Computed values

RhIrBa2Sr2O8 (Amm2, No. 38) was studied in SevenNet-0 (machine-learned potential), where its maximum phonon frequency at Γ (simulation cell) equals 549.0 1/cm. Within PBE, a sheet of B2CS is found to have a maximum phonon frequency at Γ (simulation cell) of 995.2 1/cm. Zn2SnGeO6 (Ima2) was studied in MACE-MPA-0 (machine-learned potential), where its maximum phonon frequency at Γ (simulation cell) equals 845.4 1/cm. Within PBE, Zn2SeS (P-4m2) is found to have a maximum phonon frequency at Γ (simulation cell) of 284.3 1/cm and a ΔH_mix relative to ZnS (F-43m) and ZnSe (F-43m) of 10.09 meV/atom. ordered Al0.75Ga0.25Sb (P-43m, No. 215) was studied in PET-OMat-S (machine-learned potential), where its maximum phonon frequency at Γ (simulation cell) equals 321.2 1/cm and its ΔH_mix relative to GaSb (F-43m) and AlSb (F-43m) equals 1.721 meV/atom. A sheet of Ge4SeS3 was studied in PBE, where its maximum phonon frequency at Γ (simulation cell) equals 321.0 1/cm and its mixing enthalpy ΔH_mix with respect to GeSe and GeS in the same 2D structure equals 4.708 meV/atom. ordered PbSe0.5S0.5 (P4/mmm, No. 123) was studied in PET-OMAD-S (machine-learned potential), where its maximum phonon frequency at Γ (simulation cell) equals 92.29 1/cm. CrNaF4 (P2/m, No. 10) was studied in PBEsol, where its maximum phonon frequency at Γ (simulation cell) equals 580.1 1/cm and its largest atomic spin magnetic moment equals 2.307 μ_B. Within PET-MAD-S 1.6 (machine-learned potential), Ge2BiSbTe5 (Cm) is found to have a maximum phonon frequency at Γ (simulation cell) of 160.9 1/cm. Within PET-OMAD-S (machine-learned potential), a 2D sheet of ordered AlSe0.5S0.5 is found to have a maximum phonon frequency at Γ (simulation cell) of 473.5 1/cm. Within optB88-vdW, SiGe3 (P-4m2) is found to have a maximum phonon frequency at Γ (simulation cell) of 374.1 1/cm and a mixing energy relative to Ge and Si in the Fd-3m structure of 28.33 meV/atom. Within PBEsol, Si3Ge (C2) is found to have a maximum phonon frequency at Γ (simulation cell) of 494.8 1/cm and a mixing energy relative to Ge and Si in the P43212 structure of 19.30 meV/atom.